Computed values

Compound; System; Method; Remark; Result
a free-standing (111) film of 10 cation layers cut from polar orthorhombic (Pca21) ZrO2; polar axis c, with 1 × (F⁻ added on the positive face and O replaced by F on the negative face) per 46 Å² cell; one-shot HSE06 on r2SCAN+rVV10 orbitals and geometries; "this method missed its lab check; the k-mesh can miss a band edge"; "ionization energy (IE) from the bulk VBM at the face with positive polarization charge 8.22 eV; IP (bulk VBM, P⁻ surface) 7.80 eV"
freestanding HfO2 membrane with (101) faces and 8 cation layers, derived from the polar oIII polymorph (Pca2_1); polar axis c, with 1 × (NH2⁻ added on the positive face and H⁺ added on the negative face) per 36 Å² cell; r2SCAN+rVV10; "the same calculation in HSE06 missed its lab check; sensitive to the arrangement of H; the k-mesh can miss a band edge"; "ionization energy (IE) from the bulk VBM at the face with positive polarization charge 6.51 eV; IP (bulk VBM, P⁻ surface) 6.15 eV"
freestanding Hf0.5Zr0.5O2 membrane with (001) faces and 4 cation layers, derived from the polar oIII polymorph (Pca2_1); polar axis c, Hf and Zr in alternate planes, 1×2 cell, with 1 × (O²⁻ added on the positive face and O²⁻ taken off on the negative face) per 53 Å² cell; HSE06 on r2SCAN+rVV10 geometries; "not checked against measurements; it may have no barrier to the lower form; only metastable; the k-mesh can miss a band edge"; "ionisation energy of the positively polarised face 8.68 eV; ionisation energy at the polarisation's negative face 7.86 eV; electron affinity (EA) on the face with positive polarisation charge 3.88 eV; P− surface electron affinity 3.06 eV; calculated band gap (counting any surface states) 4.80 eV"